Calculated properties

PET-OMat-S (machine-learned potential) run on As2SeTe2 (No. 11) (remark: without LO-TO splitting) finished: highest Γ-point phonon frequency = 224 cm⁻¹